First-principles data

[r2SCAN+rVV10//rev-vdW-DF2] CH₃OH* → CH₃O* + H* on EtCp-precovered Ru(0001) (1.3 EtCp/nm²), lateral cell area: 1.59 nm² (remark: the same calculation in rev-vdW-DF2 missed its lab check on clean surfaces' barriers): forward activation barrier from the adsorbed reactant = 0.57 eV, reverse barrier referenced to the products adsorbed separately = 1.31 eV
[RPBE//rev-vdW-DF2] BOC(CH₃)(CHC(CH₃)(O))* → acac* + B* on the Mo(321) surface, acac: acetylacetonate: forward activation barrier from the adsorbed reactant = 0.47 eV